Simulation summary

Within r2SCAN meta-GGA, Pb3CdTe4 (space group R-3m) (+2.4% biaxial strain in the (0001) plane, other dimensions held) is found to have a hole effective mass mh* harmonically averaged over directions of 0.289 m₀, an E_strained − E_unstrained of 11.18 meV/atom and an average in-plane normal stress (+ tensile, − compressive) of 2.148 GPa. thortveitite-type Zn2P2O7 was studied in r2SCAN meta-GGA, where its hole effective mass mh* harmonically averaged over directions equals 1.345 m₀ and its median of the optical transition energies equals 12.51 eV. C8H32N4O16P4 (space group I-4) (at 4 GPa) was studied in r²SCAN+D3(BJ), where its hole effective mass mh* harmonically averaged over directions equals 5.633 m₀. YInMn2O7 (space group Imma) was studied in r2SCAN meta-GGA, where its hole effective mass mh* harmonically averaged over directions equals 2.302 m₀ and its largest single-site spin moment (m_max) equals 2.701 μ_B. Within mTASK, Mg2CuAlS4 (space group I-42m) (remark: doubtful) is found to have a hole effective mass mh* harmonically averaged over directions of 5.175 m₀. LiAlC (space group P63/mmc) was studied in DFT-LDA (remark: doubtful), where its hole effective mass mh* harmonically averaged over directions equals 0.698 m₀. Within r2SCAN meta-GGA, Cs2La2TeSe3 (space group P3m1) (+1% biaxial strain in the (11-20) plane) is found to have a hole effective mass mh* harmonically averaged over directions of 0.795 m₀, an E_strained − E_unstrained of 1.313 meV/atom and an average in-plane normal stress (+ tensile, − compressive) of 0.586 GPa. ordered CdSe0.75Te0.25 (space group Cm) (+1.2% biaxial strain in the (100) plane) was studied in DFT (PBEsol), where its hole effective mass mh* harmonically averaged over directions equals 0.141 m₀, its E_strained − E_unstrained equals 1.809 meV/atom and its average in-plane normal stress (+ tensile, − compressive) equals 0.930 GPa. Within DFT-LDA, NaNCO (space group Cmcm) (at 8 GPa) (remark: doubtful) is found to have a hole effective mass mh* harmonically averaged over directions of 3.550 m₀. Within AM05, monoclinic AlNbO4 (space group C2/m) (+1.6% uniaxial strain along [010], other dimensions held) (remark: doubtful) is found to have a hole effective mass mh* harmonically averaged over directions of 2.992 m₀. Within MS2, BeP2 (space group P2_1/c) (at 5 GPa) is found to have a hole effective mass mh* harmonically averaged over directions of 0.456 m₀. TlInB2O6 (space group R-3) was studied in DFT (PBEsol), where its hole effective mass mh* harmonically averaged over directions equals 1.447 m₀. LaLuSc2Se6 (space group P3m1) (-3% uniaxial strain along [1-100]) was studied in DFT (PBEsol), where its hole effective mass mh* harmonically averaged over directions equals 0.291 m₀, its E_strained − E_unstrained equals -0.813 meV/atom and its uniaxial stress (tension positive) equals 0.161 GPa. SnSiO3 (space group R3m) was studied in r2SCAN meta-GGA, where its hole effective mass mh* harmonically averaged over directions equals 0.483 m₀ and its maximum zone-centre vibrational frequency of the computational cell equals 805.4 1/cm. Within vdW-DF3-opt2, Sn3ZnO4 (space group Amm2) is found to have a hole effective mass mh* harmonically averaged over directions of 0.810 m₀. C9H5N (space group P-1) (+0.75% biaxial strain in the (001) plane) was studied in rVV10, where its hole effective mass mh* harmonically averaged over directions equals 2.655 m₀, its E_strained − E_unstrained equals 0.070 meV/atom and its average in-plane normal stress (+ tensile, − compressive) equals 0.142 GPa.